{"formula": "baddeleyite-type hafnia", "case": "defect pair of F replacing O and F in an interstitial position, charge -1, spin 1/2, on the O site with 3 Hf at a mean 2.08 Å, about C1 symmetry, nucleus: O with 4 Hf at 2.13 to 2.23 Å, 2.23 Å from the atom with the most spin", "xc": "hybrid DFT (HSE06)", "isotropic ¹⁷O hyperfine constant A_iso [MHz]": -4.25, "anisotropic ¹⁷O hyperfine coupling constant b (A∥ = a + 2b) [MHz]": -4.15, "quadrupolar coupling constant χ of oxygen-17 [MHz]": -1.07, "η_EFG": 0.46, "Voronoi atomic spin population ρ [electrons]": 0.053, "atomic p spin population ρp (PAW sphere) [electrons]": 0.013}
{"formula": "α-quartz SiO2", "sg": "P3221", "case": "Ge on Si's site next to N on O's site, charge +1, spin 1, about C1 symmetry, nucleus: O with 2 Si at 1.58 to 1.64 Å, 2.67 Å from the atom with the most spin", "xc": "hybrid DFT (HSE06)", "isotropic ¹⁷O hyperfine constant A_iso [MHz]": -0.53, "anisotropic ¹⁷O hyperfine coupling constant b (A∥ = a + 2b) [MHz]": -2.57, "quadrupolar coupling constant χ of oxygen-17 [MHz]": -5.27, "η_EFG": 0.24, "Voronoi atomic spin population ρ [electrons]": 0.029, "atomic p spin population ρp (PAW sphere) [electrons]": 0.026}